{"compound": "α-quartz SiO2(10-10) with 7.6 vicinal SiOH/nm²", "system": "band of the O-H stretch of hydrogen-bonded OH bonded to Hf and Si (the lower in wavenumber of 2 such; one mode per cell) at the reacting site after the step O-H* + HfCl4 → O-HfCl3* + HCl, 1.3 nm² cell", "method": "DFT-PBEsol", "remark": "not checked against measurements; the product may have lower forms; rough, from few k-points", "infrared intensity (per cell, summed over both in-plane directions) [km/mol]": 2300}